First-principles data

4H-SiC [P6₃mc], complex formed by a vanadium-on-Si substitution and a missing C atom, C_h plus Si_h, net spin 0 μB at charge -1, 1 μB at charge -2, metastable at charge -2 / DFT (r2SCAN) / ΔQ (-1/-2) 0.77 amu^½ Å / max. atomic displacement, -1/-2 0.08 angstrom